Computed values

The (110) surface of MgIr4 [I4/m] (film 4.3 angstroms in thickness) was studied in DFT (LDA), where its work function equals 4.8 eV.
The (10-10) surface of Y6MoSb2 [P-62m] (film 7.0 angstroms in thickness) was studied in BEEF-vdW, where its work function equals 3.2 eV.
The (100) surface of Pt4Ni3Sn [I4/mmm] (film 3.9 angstroms in thickness) was studied in DFT-HSE06 (remark: doubtful), where its work function equals 4.8 eV.
The (11-20) surface of Ge2Te3 [R-3m] (film 4.1 angstroms in thickness) was studied in WC, where its work function equals 5.0 eV.